Formula & Space group & System & Method & Remark & Result \\
\hline
BiSbTe2Br2 & Pm & same cell size and shape as BiSbTe2I2 & optB88-vdW & - & calculated minimum direct energy gap 1.083 eV \\
ScGe2SbSe2S3 & Cm & - & GGA-PBEsol & doubtful: the cell and its end members may not have kept one structure & enthalpy of mixing ΔH_mix from the Cm end members ScGe2SbSe5 and ScGe2SbS5 7.021 meV atom⁻¹ \\
In4Se3S & Cm & - & rVV10 & - & frequency of the lowest Γ-point optical mode (negative values denote imaginary frequencies) 39.15 1/cm \\
TaNiGa & I4mm & - & r²SCAN & - & ρ0λ within the basal plane 10.71 10⁻¹⁶ Ω m²; ρ0λ along c 10.87 10⁻¹⁶ Ω m² \\